Simulation summary

Ta3VFe4P4 (Pm) / AM05 (remark: doubtful: it includes the strain energy of another functional's geometry) / energy of mixing from VFeP and TaFeP in the Pnma structure: 4.161 meV/atom